MACE-MPA-0 (machine-learned potential) gives hafnium zirconium titanium nitride (HfZr₂TiN₄) [P4mm] a V/N of 11.5 Å³/atom.
r2SCAN meta-GGA gives cobalt platinum palladium silicide (CoPt₄Pd₃Si₈) [Pm] (+3.6% uniaxial deformation along [100], cell otherwise fixed) a near-Fermi-level density of states (DOS, window half-width ≈ 0.4 eV) of 0.252 states/eV per atom and a σ (uniaxial, tension positive) of 8.867 GPa.
DFT (PBE) predicts that SbY₃O₆ [R3] has a hole eff. mass (directional harmonic avg.) of 2.199 m_e.
SevenNet-l3i5+D3(BJ) (machine-learned potential) predicts that GaAl₂BAs₄ [Cm] (under uniaxial strain of +1.6% in the [100] direction) has a strain-induced change in total energy of 1.326 meV atom⁻¹ and a σ (uniaxial, tension positive) of 1.322 GPa.